DFT results

tetragonal Pt5Ir4 (I4/mmm, no. 139), (100) slab, film thickness 4.1 Å by PET-OMat-S (machine-learned potential) => surface energy σ 2.13 J m-2
cubic Zn2AuZr (F-43m, no. 216), (110) slab, film thickness 11.4 Å by PET-OMat-S (machine-learned potential) => surface energy σ 1.14 J m-2
monoclinic HfCu2Se2Te (C2/m, no. 12), (110) slab, film thickness 7.7 Å by hybrid DFT (HSE06) => surface energy σ 0.46 J m-2
Hf5RuRh4 (P4/mmm), (110) surface, 4.6 Å film by DFT (r2SCAN) => surface energy σ 1.71 J m-2
orthorhombic NiNbAs (Pnma, no. 62), (100) slab, film thickness 6.2 Å by DFT (PBEsol) => surface energy σ 2.46 J m-2
Mg4La2PtAg (Amm2), (110) surface, 9.7 Å film by SCAN+rVV10 (remark: doubtful: it includes the strain energy of another functional's geometry) => surface energy σ 1.31 J m-2
hexagonal ordered YAs0.5Sb0.5 (P6_3/mmc, no. 194), (11-20) slab, film thickness 8.3 Å by DFT (PBEsol) => surface energy σ 1.17 J m-2
La3GaO (C2/m), (110) surface, 12.4 Å film by hybrid DFT (HSE06) (remark: doubtful: it includes the strain energy of another functional's geometry) => surface energy σ 0.83 J m-2
tetragonal Al2CuCoRu2 (P4/mmm, no. 123), (110) slab, film thickness 6.1 Å by hybrid DFT (HSE06) (remark: doubtful: it includes the strain energy of another functional's geometry) => surface energy σ 1.75 J m-2
cubic Rh2ZrSc (Fm-3m, no. 225), (110) slab, film thickness 11.4 Å by DFT (r2SCAN) => surface energy σ 1.51 J m-2
ScZrRuCo (P4mm), (110) surface, 6.7 Å film by DFT (r2SCAN) (remark: doubtful: it includes the strain energy of another functional's geometry) => surface energy σ 2.16 J m-2
Ti2RuAu (P4/mmm), (110) surface, 10.7 Å film by r2SCAN+SOC => surface energy σ 1.83 J m-2